First-principles data

According to r2SCAN meta-GGA, a (001) slab of Au3Ga4SiSr2 (space group No. 115) (a half-occupied layer of Au termination above Sr) has a work function of 3.17 eV.
According to r2SCAN+rVV10 with HSE06 band edges, a Gd_W center in MoSe4W (space group No. 187) (in the growth environment that most promotes this defect) (remark: further charges may be stable) has a formation energy with Fermi level at valence band top (charge -1) of 4.14 eV.
According to r2SCAN meta-GGA, a dilute Au dopant in eta-Mn3N2 (remark: it replaces Mn) has a heat of solution at saturation of 2.16 eV and a change of volume of 5.3 Å³ per solute atom.
At the r2SCAN meta-GGA level, a (100) slab of C15 Ir2Sr (a half-occupied layer of Ir termination above Sr) shows a work function of 3.27 eV.
At the HSE06 hybrid DFT level, a (100) slab of quadruple perovskite Cu3Fe4O12Y (space group No. 204) (a half-occupied layer of Fe termination above 2 O, from the bulk band edges) shows an electron affinity of 5.31 eV.
According to HSE06 hybrid DFT, a N_O center in Na2O9P2U (space group No. 33) (position 4a, x/a = 0.04, y/b = 0.53, z/c = 0.78) has a transition level above valence band (0/-1) of 2.11 eV and a transition level below conduction band (0/-1) of 2.20 eV.
At the HSE06 hybrid DFT level, the V_O–F_O complex in alpha-quartz GeO2 (space group No. 152) shows a net spin moment (charge +1) of 0 μB and a net spin moment (charge -1) of 0 μB.
According to DD-RSH-CAM, a Sn_Sr center in S4SnSr2 (space group No. 40) (at (0.25, 0.19, 0.46) on the 4b Wyckoff position) (remark: further charges may be stable) has a transition level above valence band (+2/0) of 1.35 eV and a transition level below conduction band (+2/0) of 2.97 eV.
At the r2SCAN with HSE06 band edges level, a Zr_Tb center in NOSe2Tb3 (space group No. 12) (on the 4i (0.39, 0, 0.06) site) (remark: further charges may be stable) shows a unpaired electrons outside 4f shells (charge +1) of 0.00 and a unpaired electrons outside 4f shells (charge 0) of 1.
According to HSE06 hybrid DFT, a (-211) slab of Ge3Si13 (space group No. 1) (GeSi7 termination above Ge2Si6, from the bulk band edges) has an ionization potential of 5.34 eV.
At the r2SCAN meta-GGA level, the (10-10) surface of BiScO3 (space group R3c) (ending in O over BiSc, from the bulk band edges) shows an ionization potential of 5.94 eV.
According to r2SCAN+rVV10 with HSE06 band edges, a Ge_Cd center in As3Cd2Ge2P (space group No. 5) (remark: further charges may be stable) has a transition level above valence band (+2/+1) of 0.54 eV, a transition level below conduction band (+2/+1) of 0.28 eV, a transition level above valence band (+1/0) of 0.68 eV and a transition level below conduction band (+1/0) of 0.13 eV.
According to HSE06 hybrid DFT, a (110) slab of Cs3H5Mg (space group No. 140) (Cs2H2 termination above Cs, from the bulk band edges) has an ionization potential of 4.05 eV.
According to HSE06 hybrid DFT, the (102) surface of SrAgSeF (space group P4/nmm) (ending in AgF over Se, from the bulk band edges) has an electron affinity of 2.84 eV.
At the HSE06 hybrid DFT level, a Cl_O center in CdCsO9P3 (space group No. 62) (4c site (0.36, 0.25, 0.57)) shows a transition level above valence band (+1/-1) of 3.70 eV and a transition level below conduction band (+1/-1) of 2.72 eV.
At the r2SCAN meta-GGA level, a (111) slab of antiperovskite CInTi3 (C termination above Ti3In) shows a work function of 5.22 eV.
According to r2SCAN+rVV10, Ca2SnBr6 (space group P-31m) has an exfoliation energy of 10.2 meV/Å², an exfoliation energy of 54 meV/atom and an exfoliation energy from a better stacking of 10.4 meV/Å².
According to r2SCAN+U, the (101) surface of GdTi2O5 (space group Pbam) (ending in Ti over GdO2, pattern: 2 of 2 that end so, from the bulk band edges) has an ionization potential of 3.18 eV.
According to r2SCAN+U, Sr2PbO4-type GeMn2O4 has an energy above hull of 17 meV/atom and a density of 5.66 g/cm³. Experimentally, GeMn2O4 (Pbam) has a density of 5.676 g/cm³ (δ, Sr2PbO4 type, X-ray density, quenched from high pressure, X-ray diffraction).
At the r2SCAN with HSE06 band edges level, a Sb_Se center in PRhSe (space group No. 198) shows a transition level above valence band (0/-1) of 0.01 eV and a transition level below conduction band (0/-1) of 1.84 eV.
At the r2SCAN with HSE06 band edges level, Rb vacancy in RbGaCr2O8 (space group C2/m) (in equilibrium with the phases into which the crystal would decompose) shows a formation energy with Fermi level at valence band top (charge +2) of 1.43 eV, a formation energy with Fermi level at valence band top (charge +1) of 1.70 eV, a formation energy with Fermi level at valence band top (charge 0) of 2.54 eV and a formation energy with Fermi level at valence band top (charge -1) of 3.64 eV.
According to r2SCAN+rVV10, a (100) slab of Bi2O2Se (space group No. 15) (Bi termination above O, from the bulk band edges) has an ionization potential of 4.48 eV. Measurements on Bi2O2Se (I4/mmm) find an ionisation energy of 5.1 eV (n-type, valence band level).
At the DD-RSH-CAM level, F on O's site in In2O3 (space group Pbcn) (site 4c at 0 0.96 0.25) shows a transition level above valence band (+1/0) of 3.35 eV and a transition level below conduction band (+1/0) of 0.01 eV.
According to r2SCAN meta-GGA, the (100) surface of CoGeS (space group P21/c) (ending in Ge over Co) has an outer atoms move out from slab middle (Ge) of -0.24 Å.